Within DD-PBE0 on HSE06 geometries, Al on Hf's site next to Y on Hf's site in HfO2 in Pca21 (charge -1, spin 1/2, about C1 symmetry, nucleus: Y with 7 O at 2.13 to 2.56 Å, part of the defect, 2.56 Å from the atom with the most spin) (remark: this charge is never the stable one; the electron may be partly the host's own) is found to have a local spin population from Voronoi analysis of 0.002 electrons.

Within DD-PBE0 on HSE06 geometries, the bismuth–carbon complex (Bi(Si)–C(Si)) in silicon (charge 0, spin 1/2, about C3v symmetry, nucleus: Si with 4 Si at 2.35 to 2.36 Å, 9.35 Å from the atom with the most spin, mean of 3 alike) is found to have a local spin population from Voronoi analysis of 0.004 electrons.

Within DD-PBE0 on HSE06 geometries, Sc on Si's site next to interstitial F in 4H-SiC in P63mc (4H polytype, charge +1, spin 1/2, on the quasi-cubic site of Si, about Cs symmetry, nucleus: Si with 4 C at 1.84 to 1.97 Å and 1 Sc at 2.60 Å, 1.88 Å from the atom with the most spin) is found to have a local spin population from Voronoi analysis of 0.008 electrons.